Simulation summary

Fm-3m Pt(111) on P-3m1 CaMg₂Bi₂(0001) / r²SCAN+rVV10 (remark: this method failed a lab check: work of separation) / separation work: 2.22 J/m2
Ti-terminated 211 MAX-type Ti₂SnC(0001) with an In(101) overlayer / r²SCAN+rVV10 / ideal work of separation (W_sep): 3.13 J/m2 / min(W_sep, 2γ_metal): 1.03 J/m2 / contact angle: 0 deg / equilibrium interfacial distance d0: 2.36 Å
P6₃/mmc WSe₂(0001) on F-43m InP(111)A, lattice match 3 / r²SCAN+rVV10 / separation work: 0.373 J/m2 / smallest cross-interface atomic separation: 3.30 Å / interface dipole potential: -0.266 eV
Cmc2₁ Y₃GaO₆(110) on P4₂/mnm MgF₂(101) / r²SCAN+rVV10 / separation work: 0.729 J/m2 / smallest cross-interface atomic separation: 2.06 Å / interface dipole potential: -0.700 eV
Fm-3m TiC(100) on Fm-3m Pt(100) / r²SCAN+rVV10 / separation work: 3.79 J/m2 / smallest cross-interface atomic separation: 2.07 Å / work function of TiC minus that of Pt: -1.18 eV
I4/mcm CuAl₂(101) on Fm-3m NdTe(100) / r²SCAN+rVV10 / separation work: 1.27 J/m2 / smallest cross-interface atomic separation: 2.86 Å / work function of CuAl₂ minus that of NdTe: 1.59 eV
P6/mmm HfB₂(0001) on F-43m InP(111)B / r²SCAN+rVV10 (remark: this method failed a lab check: work of separation) / separation work: 3.72 J/m2
Pm-3m CsAu(110) on P63/mmc MoTe2(0001) / r²SCAN+rVV10 / separation work: 0.340 J/m2 / smallest cross-interface atomic separation: 3.37 Å / interface dipole potential: -0.828 eV
Im-3m Li(100) on Fm-3m TiN(100) / r²SCAN+rVV10 / separation work: 1.45 J/m2 / smallest cross-interface atomic separation: 1.94 Å / work function of Li minus that of TiN: 0.244 eV
Pm-3m Ca3PN(110) on P-4m2 InGaAs2(112) [zincblende (110)] / r²SCAN+rVV10 / separation work: 0.821 J/m2 / smallest cross-interface atomic separation: 2.15 Å / interface dipole potential: -2.16 eV
P6₃/mcm Ti₅Si₃(10-10) on I4/mmm In(110) / r²SCAN+rVV10 / separation work: 2.71 J/m2 / smallest cross-interface atomic separation: 2.72 Å / work function of Ti₅Si₃ minus that of In: -0.240 eV
P6₃/mmc Mg(0001) on I-42d AgInS₂(110) / r²SCAN+rVV10 (remark: this method failed a lab check: work of separation) / separation work: 1.14 J/m2
P63/mmc Er(0001) on Fm-3m PbSe(100) / r²SCAN+rVV10 (remark: this method failed a lab check: work of separation) / separation work: 2.21 J/m2
P4/mmm TiAl(110) on F-43m VFeSb(100) / r²SCAN+rVV10 (remark: this method failed a lab check: work of separation) / separation work: 3.45 J/m2
I-42d CaGeN2(110) on P21/m ZrSe3(001) / r²SCAN+rVV10 / separation work: 0.387 J/m2 / smallest cross-interface atomic separation: 3.09 Å / interface dipole potential: -0.417 eV
Fm-3m Pt(111) on Pm-3m YB₆(111) / r²SCAN+rVV10 / separation work: 3.65 J/m2 / smallest cross-interface atomic separation: 2.14 Å / work function of Pt minus that of YB₆: 1.63 eV
I4/mmm Ba₂SnO₄(001) on I-42d AgAlS₂(101) / r²SCAN+rVV10 / separation work: 0.939 J/m2 / smallest cross-interface atomic separation: 1.71 Å / interface dipole potential: -2.71 eV
I4/mmm Ba₂ZnN₂(110) on F-43m AlSb(110) / r²SCAN+rVV10 / separation work: 0.973 J/m2 / smallest cross-interface atomic separation: 1.86 Å / interface dipole potential: -2.32 eV
Cmc21 Mg2PN3(100) on P63mc BeO(0001)B, fit 2 / r²SCAN+rVV10 / separation work: 2.15 J/m2 / smallest cross-interface atomic separation: 1.56 Å / interface dipole potential: -0.221 eV
Fm-3m CaS(100) on I-42d CuInSe₂(101), lattice match 2 / r²SCAN+rVV10 / separation work: 0.363 J/m2 / smallest cross-interface atomic separation: 2.22 Å / interface dipole potential: -0.787 eV
P6₃/mmc Zr(0001) on I4/mcm SrS₂(112) / r²SCAN+rVV10 (remark: this method failed a lab check: work of separation) / separation work: 3.33 J/m2
P-4m2 AlInP₂(100) [zincblende (110)] on R3m InSe(0001) / r²SCAN+rVV10 / separation work: 0.210 J/m2 / smallest cross-interface atomic separation: 3.38 Å / interface dipole potential: 0.0648 eV
Pbcm CaNb₂O₄(010) on I-42d CuAlS₂(101) / r²SCAN+rVV10 / separation work: 0.754 J/m2 / smallest cross-interface atomic separation: 2.85 Å / interface dipole potential: -1.85 eV
I4mm BaSrTi₂O₆(110) [perovskite (100)] on P4/nmm ThOS(001) / r²SCAN+rVV10 / separation work: 0.875 J/m2 / smallest cross-interface atomic separation: 2.60 Å / interface dipole potential: 0.675 eV
Fm-3m Al(100) on Fm-3m InTe(100) / r²SCAN+rVV10 / separation work: 0.809 J/m2 / smallest cross-interface atomic separation: 2.80 Å / work function of Al minus that of InTe: -0.113 eV
Fd-3m La₂Hf₂O₇(110) on Fm-3m K₂Se(110) / r²SCAN+rVV10 / separation work: 0.569 J/m2 / smallest cross-interface atomic separation: 2.63 Å / interface dipole potential: -0.121 eV
Fm-3m TbAs(100) on R-3m RbDyS2(0001) / r²SCAN+rVV10 (remark: this method failed a lab check: work of separation) / separation work: 0.243 J/m2
Pm-3m FeCo(110) on Pm-3m Ni₃Si(110) / r²SCAN+rVV10 / separation work: 4.47 J/m2 / smallest cross-interface atomic separation: 2.29 Å / work function of FeCo minus that of Ni₃Si: 0.582 eV
R-3 MgTiO₃(01-12) on P2₁/c TaON(100) / r²SCAN+rVV10 / separation work: 2.73 J/m2 / smallest cross-interface atomic separation: 1.87 Å / interface dipole potential: -1.97 eV
Fm-3m Pt(111) on Pnma LaGaO3(110) / r²SCAN+rVV10 (remark: this method failed a lab check: work of separation) / separation work: 1.21 J/m2
Fd-3m La₂Zr₂O₇(110) on I-42d CuAlTe₂(110) / r²SCAN+rVV10 / separation work: 0.599 J/m2 / smallest cross-interface atomic separation: 1.73 Å / interface dipole potential: -1.16 eV
I4/mmm WSi2(101) on P3121 Se(10-10) / r²SCAN+rVV10 (remark: this method failed a lab check: work of separation) / separation work: 1.71 J/m2